Calculated properties

the reaction MoO2F2(g) + 3 SiH4(g) → Mo(s) + SiF2(g) + 2 SiH3OH(g) + 2 H2(g) / rev-vdW-DF2 (remark: this method missed its lab check, putting depositions too far uphill) / electronic reaction energy ΔEr: -1.94 eV / Gibbs free energy of reaction at 200 °C and 1 bar partial pressure of each gas: -2.54 eV / Gibbs free energy of reaction at 300 °C and 1 bar partial pressure of each gas: -2.69 eV / Gibbs free energy of reaction at 400 °C and 1 bar partial pressure of each gas: -2.85 eV
reaction Ru(tmm)(CO)3(g) + 3 H2(g) → Ru(s) + C2H4(g) + 3 CO(g) + 2 CH4(g), tmm: trimethylenemethane / r2SCAN+rVV10//rev-vdW-DF2 (remark: this method missed its lab check, putting depositions too far uphill) / electronic reaction energy ΔEr: 0.29 eV / Gibbs free energy of reaction at 200 °C and 1 bar partial pressure of each gas: -1.15 eV / Gibbs free energy of reaction at 300 °C and 1 bar partial pressure of each gas: -1.50 eV / Gibbs free energy of reaction at 400 °C and 1 bar partial pressure of each gas: -1.84 eV
the reaction 1/2 [NiCl2]2(g) + 2 SiH2I2(g) → NiSi(s) + SiCl2(g) + 2 H2(g) + 2 I2(g) / r2SCAN+rVV10//rev-vdW-DF2 (remark: this method missed its lab check, putting depositions too far uphill) / electronic reaction energy ΔEr: 1.42 eV / Gibbs free energy of reaction at 200 °C and 1 bar partial pressure of each gas: 0.10 eV / Gibbs free energy of reaction at 300 °C and 1 bar partial pressure of each gas: -0.14 eV / Gibbs free energy of reaction at 400 °C and 1 bar partial pressure of each gas: -0.39 eV
the reaction Al(CH3CH(CH2)CH3)3(g) + Co(Me-amd)2(g) → CoAl(s) + CH3CH(CH3)CH3(g) + 2 CH3C(CH2)CH3(g) + 1/4 CH3CCH(g) + 13/4 CH3CN(g) + 3/4 HCN(g) + 15/4 H2(g), Me-amd: N,N'-dimethylacetamidinate / rev-vdW-DF2 (remark: this method missed its lab check, putting depositions too far uphill) / electronic reaction energy ΔEr: 3.50 eV / Gibbs free energy of reaction at 200 °C and 1 bar partial pressure of each gas: -3.64 eV / Gibbs free energy of reaction at 300 °C and 1 bar partial pressure of each gas: -4.89 eV / Gibbs free energy of reaction at 400 °C and 1 bar partial pressure of each gas: -6.13 eV
2 IrF₆ (g) + 15 AlH(CH₃)₂ (g) → Ir₂Al₉ (s) + 6 Al(CH₃)F₂ (g) + 9 CH₃ (g) + 15 CH₄ (g) / optB88-vdW//rev-vdW-DF2 (remark: this method missed its lab check, putting depositions too far uphill) / electronic reaction energy ΔEr: -33.82 eV / Gibbs free energy of reaction at 200 °C and 1 bar partial pressure of each gas: -38.53 eV / Gibbs free energy of reaction at 300 °C and 1 bar partial pressure of each gas: -39.69 eV / Gibbs free energy of reaction at 400 °C and 1 bar partial pressure of each gas: -40.77 eV
the reaction Rh(CH2CHCH2)3(g) + 18 HCOOH(g) → Rh(s) + 27 CO(g) + 33/2 H2(g) + 9 H2O(g) / RPBE//rev-vdW-DF2 (remark: this method missed its lab check, putting depositions too far uphill) / electronic reaction energy ΔEr: 23.45 eV / Gibbs free energy of reaction at 200 °C and 1 bar partial pressure of each gas: -3.81 eV / Gibbs free energy of reaction at 300 °C and 1 bar partial pressure of each gas: -8.49 eV / Gibbs free energy of reaction at 400 °C and 1 bar partial pressure of each gas: -13.19 eV
reaction 1/2 [IrCl3]2(g) + 3/2 SiH4(g) → Ir(s) + 3/2 SiCl2(g) + 3 H2(g) / optB88-vdW//rev-vdW-DF2 (remark: this method missed its lab check, putting depositions too far uphill) / electronic reaction energy ΔEr: -2.06 eV / Gibbs free energy of reaction at 200 °C and 1 bar partial pressure of each gas: -3.77 eV / Gibbs free energy of reaction at 300 °C and 1 bar partial pressure of each gas: -4.09 eV / Gibbs free energy of reaction at 400 °C and 1 bar partial pressure of each gas: -4.42 eV
reaction Ni(iPr-dad)2(g) + 2 SiH2I2(g) → NiSi2(s) + 2 CH3C(CH2)NH2(g) + 2 CH2CNH(g) + 3 C2H4(g) + 4 HI(g), iPr-dad: 1,4-diisopropyl-1,4-diazabutadiene / r2SCAN+rVV10//rev-vdW-DF2 (remark: this method missed its lab check, putting depositions too far uphill) / electronic reaction energy ΔEr: 8.18 eV / Gibbs free energy of reaction at 200 °C and 1 bar partial pressure of each gas: 1.19 eV / Gibbs free energy of reaction at 300 °C and 1 bar partial pressure of each gas: -0.12 eV / Gibbs free energy of reaction at 400 °C and 1 bar partial pressure of each gas: -1.41 eV
the reaction RuF5(g) + 9/2 SiHCl3(g) → RuSi(s) + 9/4 SiCl4(g) + 5/4 SiF4(g) + 9/2 HCl(g) / RPBE//rev-vdW-DF2 (remark: this method missed its lab check, putting depositions too far uphill) / electronic reaction energy ΔEr: -7.71 eV / Gibbs free energy of reaction at 200 °C and 1 bar partial pressure of each gas: -8.83 eV / Gibbs free energy of reaction at 300 °C and 1 bar partial pressure of each gas: -9.06 eV / Gibbs free energy of reaction at 400 °C and 1 bar partial pressure of each gas: -9.28 eV
the reaction RhCp(CO)2(g) → Rh(s) + 19/4 C(s) + CO2(g) + 5/4 CH4(g) / rev-vdW-DF2 (remark: this method missed its lab check, putting depositions too far uphill) / electronic reaction energy ΔEr: -3.49 eV / Gibbs free energy of reaction at 200 °C and 1 bar partial pressure of each gas: -3.92 eV / Gibbs free energy of reaction at 300 °C and 1 bar partial pressure of each gas: -4.01 eV / Gibbs free energy of reaction at 400 °C and 1 bar partial pressure of each gas: -4.08 eV
reaction TiSi2(s) + SiCl4(g) → 3 Si(s) + TiCl4(g) / optB88-vdW//rev-vdW-DF2 (remark: this method missed its lab check, putting depositions too far uphill) / electronic reaction energy ΔEr: -0.70 eV / Gibbs free energy of reaction at 200 °C and 1 bar partial pressure of each gas: -0.78 eV / Gibbs free energy of reaction at 300 °C and 1 bar partial pressure of each gas: -0.79 eV / Gibbs free energy of reaction at 400 °C and 1 bar partial pressure of each gas: -0.81 eV
gas-to-solid reaction forming one NbSi₂(s) from NbCl₅(g) and 9/2 SiH₃CH₃(g), with 5/2 SiCl₂(g), 27/4 H₂(g) and 9/2 CH₃(g) as by-products / optB88-vdW//rev-vdW-DF2 (remark: this method missed its lab check, putting depositions too far uphill) / electronic reaction energy ΔEr: 11.38 eV / Gibbs free energy of reaction at 200 °C and 1 bar partial pressure of each gas: 5.44 eV / Gibbs free energy of reaction at 300 °C and 1 bar partial pressure of each gas: 4.38 eV / Gibbs free energy of reaction at 400 °C and 1 bar partial pressure of each gas: 3.31 eV
the reaction 2 RuCl4(g) + 7 SiH4(g) → Ru2Si3(s) + 4 SiCl2(g) + 14 H2(g) / rev-vdW-DF2 (remark: this method missed its lab check, putting depositions too far uphill) / electronic reaction energy ΔEr: -8.24 eV / Gibbs free energy of reaction at 200 °C and 1 bar partial pressure of each gas: -13.70 eV / Gibbs free energy of reaction at 300 °C and 1 bar partial pressure of each gas: -14.72 eV / Gibbs free energy of reaction at 400 °C and 1 bar partial pressure of each gas: -15.77 eV
reaction 8/3 CoAl(s) + Co(CO)4(g) → 4/3 Al2O3(s) + 11/3 Co(s) + 4 C(s) / rev-vdW-DF2 (remark: this method missed its lab check, putting depositions too far uphill) / electronic reaction energy ΔEr: -13.16 eV / Gibbs free energy of reaction at 200 °C and 1 bar partial pressure of each gas: -11.29 eV / Gibbs free energy of reaction at 300 °C and 1 bar partial pressure of each gas: -10.92 eV / Gibbs free energy of reaction at 400 °C and 1 bar partial pressure of each gas: -10.54 eV
the reaction Ti(N(CH3)2)2Cl2(g) + 3/2 Si2H6(g) → TiSi2(s) + 2 CH3NCH2(g) + SiCl2(g) + 11/2 H2(g) / RPBE//rev-vdW-DF2 (remark: this method missed its lab check, putting depositions too far uphill) / electronic reaction energy ΔEr: 3.77 eV / Gibbs free energy of reaction at 200 °C and 1 bar partial pressure of each gas: -0.20 eV / Gibbs free energy of reaction at 300 °C and 1 bar partial pressure of each gas: -0.91 eV / Gibbs free energy of reaction at 400 °C and 1 bar partial pressure of each gas: -1.63 eV
reaction SiH2I2(g) → 1/2 Si(s) + 1/2 SiI4(g) + H2(g) / RPBE//rev-vdW-DF2 (remark: not checked against measurements) / electronic reaction energy ΔEr: 0.06 eV / Gibbs free energy of reaction at 200 °C and 1 bar partial pressure of each gas: -0.11 eV / Gibbs free energy of reaction at 300 °C and 1 bar partial pressure of each gas: -0.14 eV / Gibbs free energy of reaction at 400 °C and 1 bar partial pressure of each gas: -0.17 eV
the reaction 1/2 IrSi(s) + Ir(EtCp)(cod)(g) → 1/2 Ir3Si(s) + 39/4 C(s) + 21/4 CH4(g), cod: 1,5-cyclooctadiene / RPBE//rev-vdW-DF2 (remark: this method missed its lab check, putting depositions too far uphill) / electronic reaction energy ΔEr: -5.26 eV / Gibbs free energy of reaction at 200 °C and 1 bar partial pressure of each gas: -8.31 eV / Gibbs free energy of reaction at 300 °C and 1 bar partial pressure of each gas: -8.88 eV / Gibbs free energy of reaction at 400 °C and 1 bar partial pressure of each gas: -9.42 eV
reaction TiBr4(g) + 7/3 Al(CH3)3(g) + 7/2 H2(g) → TiAl(s) + 4/3 AlBr3(g) + 7 CH4(g) / r2SCAN+rVV10//rev-vdW-DF2 (remark: this method missed its lab check, putting depositions too far uphill) / electronic reaction energy ΔEr: -5.00 eV / Gibbs free energy of reaction at 200 °C and 1 bar partial pressure of each gas: -4.68 eV / Gibbs free energy of reaction at 300 °C and 1 bar partial pressure of each gas: -4.73 eV / Gibbs free energy of reaction at 400 °C and 1 bar partial pressure of each gas: -4.75 eV
reaction 9 CoSi2(s) + CoCp(CO)2(g) → 10 CoSi(s) + SiO2(s) + 7 SiC(s) + 5/2 H2(g) / optB88-vdW//rev-vdW-DF2 (remark: this method missed its lab check, putting depositions too far uphill) / electronic reaction energy ΔEr: -10.26 eV / Gibbs free energy of reaction at 200 °C and 1 bar partial pressure of each gas: -10.53 eV / Gibbs free energy of reaction at 300 °C and 1 bar partial pressure of each gas: -10.50 eV / Gibbs free energy of reaction at 400 °C and 1 bar partial pressure of each gas: -10.44 eV
reaction W(C₆H₆)₂(g) + 2 SiH₄(g) → WSi₂(s) + 6 C₂H₂(g) + 4 H₂(g), per W(C₆H₆)₂ consumed / rev-vdW-DF2 (remark: this method missed its lab check, putting depositions too far uphill) / electronic reaction energy ΔEr: 10.42 eV / Gibbs free energy of reaction at 200 °C and 1 bar partial pressure of each gas: 4.65 eV / Gibbs free energy of reaction at 300 °C and 1 bar partial pressure of each gas: 3.58 eV / Gibbs free energy of reaction at 400 °C and 1 bar partial pressure of each gas: 2.49 eV
the reaction 5 IrSi(s) + Ir(acac)3(g) → 2 Ir3Si(s) + 3 SiO2(s) + 39/4 C(s) + 21/4 CH4(g), acac: acetylacetonate / rev-vdW-DF2 (remark: this method missed its lab check, putting depositions too far uphill) / electronic reaction energy ΔEr: -15.49 eV / Gibbs free energy of reaction at 200 °C and 1 bar partial pressure of each gas: -17.62 eV / Gibbs free energy of reaction at 300 °C and 1 bar partial pressure of each gas: -17.99 eV / Gibbs free energy of reaction at 400 °C and 1 bar partial pressure of each gas: -18.34 eV